Computed values

| Compound | System | Method | Remark | Result |
|---|---|---|---|---|
| KNbO3 in its perovskite form | (001) film at 0% biaxial strain, space group R3m, pseudocubic axes a ≤ b | PBEsol | the same calculation in r2SCAN+rVV10 missed its lab check; the cell is polar, so this may be a frozen ferroelectric's response; r2SCAN+rVV10 missed a lab check of how strain shifts anatase's soft mode | a-axis soft-mode contribution normalized to the a-axis ionic dielectric constant 0.72; ratio of the soft-mode dielectric strength to the ionic permittivity along b 0.72 |
| anatase TiO2 with 1 Be for Ti and 2 Ta for Ti in 16 formula units | lowest arrangement found, stress-free, space group P1, the ideal anatase cell's axes a ≤ b | r2SCAN+rVV10 | this method missed its lab check; the cell is polar, so this may be a frozen ferroelectric's response | a-axis soft-mode contribution normalized to the a-axis ionic dielectric constant 0.23; soft-mode fraction of the ionic dielectric constant along c 0.18 |